compound & space group & system & theory & net moment [μB per atom] \\
\hline
β-V2Mn2O7 & - & +3% (100) biaxial strain, out-of-plane dimension fixed & r2SCAN & 0.91 \\
Ba2RuNbO6 (barium ruthenium niobium oxide) & P4/mmm & uniaxially strained by +3% along [110], zero transverse strain & HSE03 & 0.11 \\